* AlB2-type CrB2 in P6/mmm: PBEsol density ρ 5.45 g/cm³, energy relative to competing phases 80 meV atom⁻¹, DOS at EF 0.51 per eV per atom [measured: density 5.2 g/cm³ (theoretical density)]
* orthorhombic Fe5B6 in Cmmm: r²SCAN density ρ 6.60 g/cm³, energy relative to competing phases 54 meV atom⁻¹, cohesive energy 5.68 eV/atom, DOS at EF 0.47 per eV per atom
* orthorhombic Sc2Pt in Pnma: r²SCAN density ρ 7.76 g/cm³, energy relative to competing phases -57 meV atom⁻¹, cohesive energy 5.62 eV/atom, DOS at EF 0.96 per eV per atom
* ordered inverse spinel Mg2TiO4: r²SCAN density ρ 3.57 g/cm³, energy relative to competing phases 6 meV atom⁻¹, cohesive energy 5.94 eV/atom [measured: density 3.52 g/cm³ (tetragonal)]